{"formula": "GaSn2Sb", "sg": "I-42d, no. 122", "case": "(110) face, 11.2 Å film", "xc": "optB88-vdW", "density of states within about 0.2 eV of the Fermi level [states/eV per atom]": 0.164}
{"formula": "Co2Ni", "sg": "I4/mmm, no. 139", "case": "(110) face, 5.2 Å film", "xc": "MEAM (force field)", "surface energy [J/m2]": 2.00}
{"formula": "BeH2", "sg": "I-42d, no. 122", "case": "(110) face, 8.3 Å film", "xc": "mTASK", "ionization energy [eV]": 8.68}
{"formula": "YTaN2O", "sg": "Pmc21", "xc": "HSE06 hybrid DFT", "energy of formation [eV/atom]": -2.06}
{"formula": "PtAuAg2", "sg": "C2/m, no. 12", "xc": "DFT-LDA", "remark": "doubtful: it includes the strain energy of another functional's geometry", "energy of formation [eV/atom]": 0.01}
{"formula": "MgZn2O3", "case": "(10-10) film, about 10 Å thick ({211} on the underlying cubic axes), with Cu for the outermost Zn", "xc": "DFT (PBEsol)", "net moment [μB/atom]": 0.07}
{"formula": "Hf4Ti2Al3C3", "sg": "C2/c", "xc": "HISS", "density of states within about 0.4 eV of the Fermi level [states/eV per atom]": 0.255}
{"formula": "K2PbSSe", "sg": "P-1", "case": "neutral S-on-Se antisite, 30-atom cell", "xc": "HSE06 hybrid DFT", "calculated widest gap near the Fermi level [eV]": 1.750, "calculated gap between filled and empty levels [eV]": 1.750}
{"formula": "ScPd8", "sg": "C2/m, no. 12", "xc": "HSE06 hybrid DFT", "calculated band gap [eV]": 0.00}
{"formula": "BaLaFeBiO6", "sg": "Cm, no. 8", "case": "neutral vacancy on the oxygen sublattice (site 2 of 4), 30-atom cell, from the pure elements", "xc": "DFT (PBEsol)", "defect formation energy [eV]": 1.71}
{"formula": "Ti3Cu6Al", "sg": "Amm2, no. 38", "xc": "DFT (PBEsol)", "energy of formation [eV/atom]": -0.15}
{"formula": "YZrSb", "sg": "I4/mmm, no. 139", "xc": "DFT-LDA", "density of states within about 0.4 eV of the Fermi level [states/eV per atom]": 0.955}
{"formula": "Hf2Fe12P7", "sg": "P-6, no. 174", "case": "zirconium substitutional on hafnium (18-fold site), 1 in 4", "xc": "r2SCAN meta-GGA", "remark": "doubtful", "density of states within about 0.4 eV of the Fermi level [states/eV per atom]": 0.540, "spin polarisation near the Fermi level [%]": -28.33, "net spin moment of the cell [μB]": 0.168, "largest spin moment on one atom [μB]": 2.055}
{"formula": "L21 YAg2In", "xc": "HSE06 hybrid DFT", "calculated band gap [eV]": 0.00}
{"formula": "TaSnSe2", "sg": "P63/mmc, no. 194", "case": "(11-20) face, 6.8 Å film", "xc": "DFT (PBEsol)", "density of states within about 0.2 eV of the Fermi level [states/eV per atom]": 0.379}
{"formula": "PtB", "sg": "R-3m, no. 166", "case": "chlorine substitutional on boron, 1 in 14", "xc": "vdW-DF3-opt2", "density of states within about 0.4 eV of the Fermi level [states/eV per atom]": 0.272}
{"formula": "Mg2CoWO6", "sg": "R3, no. 146", "case": "neutral vacancy on the oxygen sublattice (site 1 of 2), 40-atom cell", "xc": "HSE06 hybrid DFT", "remark": "doubtful", "calculated widest gap near the Fermi level [eV]": 1.428, "calculated gap between filled and empty levels [eV]": 1.428, "net spin moment of the cell [μB]": 10, "largest spin moment on one atom [μB]": 2.659}
{"formula": "Al4CN2O", "sg": "I-42m, no. 121", "case": "phosphorus substitutional on carbon, 1 in 5", "xc": "DFT (PBEsol)", "remark": "doubtful", "calculated widest gap near the Fermi level [eV]": 1.548}
{"formula": "SrCaMo2O8", "sg": "I-4, no. 82", "xc": "DFT-LDA", "volume [Å³/atom]": 13.0}
{"formula": "MgZrPdCu", "sg": "F-43m, no. 216", "case": "(110) face, 13.6 Å film", "xc": "mBEEF", "density of states within about 0.2 eV of the Fermi level [states/eV per atom]": 0.720}
{"formula": "Sc2Ni5Cu5", "sg": "Pmmm, no. 47", "xc": "rev-vdW-DF2", "density of states within about 0.4 eV of the Fermi level [states/eV per atom]": 0.717}
{"formula": "ordered Fe2Ga0.5Al2.5", "sg": "P4/mmm, no. 123", "case": "zinc substitutional on gallium, 1 in 4", "xc": "r2SCAN meta-GGA", "remark": "doubtful", "density of states within about 0.4 eV of the Fermi level [states/eV per atom]": 0.439, "spin polarisation near the Fermi level [%]": -26.61, "net spin moment of the cell [μB]": 10.56, "largest spin moment on one atom [μB]": 2.548}
{"formula": "HfTaGaC", "sg": "P-3m1, no. 164", "case": "indium substitutional on gallium, 1 in 8", "xc": "r2SCAN meta-GGA", "density of states within about 0.4 eV of the Fermi level [states/eV per atom]": 0.302}
{"formula": "Pt4NiPd3Au4Ga4", "sg": "I4mm", "xc": "PET-OMat-S (machine-learned potential)", "transverse speed of sound in a polycrystal [km/s]": 1.626, "elastic Debye temperature [K]": 219.3}